{"compound": "Rb2In2As2O", "space_group": "C2/m", "method": "PBEsol", "cell volume per atom [Å3/atom]": 27.1}
{"compound": "trigonal Sn3PtS3Se5", "space_group": "P3m1", "system": "In substituting for Sn (In_Sn) (site 2 of 3), sublattice concentration 1/9", "method": "r2SCAN+rVV10", "unit-cell edge length a [Å]": 3.754, "cell parameter along the c axis [Å]": 22.88, "average of the 6 shortest interatomic distances from the doping site [Å]": 2.682, "ΔV_atom/V_atom [%]": -2.290}
{"compound": "orthorhombic ordered Mg0.2Zn0.8Se0.8Te0.2(010) slab", "space_group": "Imm2", "system": "8.2-Å-thick slab", "method": "PBEsol", "ionization potential [eV]": 5.46}
{"compound": "tetragonal LiZnCdGaSe4", "space_group": "I-4", "method": "PBEsol+U", "calculated band gap [eV]": 1.59}
{"compound": "trigonal Sr3Fe2GaO9", "space_group": "P-3m1", "system": "Ni substituting for Fe (Ni_Fe), sublattice concentration 1/6", "method": "r2SCAN", "electronic density of states near the Fermi level (within about 0.4 eV) [states/eV per atom]": 0.172, "spin polarization near EF [%]": 29.44, "net magnetic moment of the simulation cell (spin only) [μ_B]": 17, "maximum local spin moment [μ_B]": 2.817}
{"compound": "tetragonal RuZnSn4", "space_group": "I4/mcm", "system": "Cu substituting for Ru (Cu_Ru), sublattice concentration 1/4", "method": "BEEF-vdW", "remark": "doubtful: it includes the strain energy of another functional's geometry", "substitutional energy [eV]": 1.68}
{"compound": "tetragonal Y2TiInN", "space_group": "P4/mmm", "system": "vanadium substituting for Ti, 25% V doping", "method": "HSEsol", "net magnetic moment of the simulation cell (spin only) [μ_B]": 8.553, "maximum local spin moment [μ_B]": 2.176}
{"compound": "trigonal ordered Hf1.5Zr0.5BiAs", "space_group": "P3m1", "system": "P substituting for As (P_As) (next to 6 Hf), sublattice concentration 1/8", "method": "HSE06", "electronic density of states near the Fermi level (within about 0.4 eV) [states/eV per atom]": 0.234}
{"compound": "monoclinic ordered Sr1.5Ca0.5AuP", "space_group": "Cm", "method": "r2SCAN", "remark": "doubtful", "harmonic average of the effective mass of holes over crystal directions [m_0]": 1.583}
{"compound": "trigonal ordered LaAgSi0.5Sn0.5", "space_group": "P3m1", "method": "PBEsol", "formation energy per atom [eV per atom]": -0.61}
{"compound": "ScAuAg", "system": "(100) thin film, ~9 Å thick, outermost Ag replaced by Pd", "method": "HSE06", "electron work function [eV]": 3.90}
{"compound": "Ag5Al2", "space_group": "I4/mmm", "system": "(110) surface, 10.8 Å film", "method": "r2SCAN+D3(BJ)-ATM", "electronic density of states near the Fermi level (within about 0.2 eV) [states/eV per atom]": 0.330}